First-principles data

Within TASK, the V_O + 2H defect close to the β-Ga2O3(-201)/amorphous Al2O3 interface (3.3 Å into the β-Ga2O3 from interface 1) (remark: one site in one model; includes a wider rearrangement of the stack; its depth differs with its charge; the same calculation in HSE06 missed its lab check) is found to have a (+2/0) charge-state transition level above the valence-band edge of β-Ga2O3 of 3.40 eV.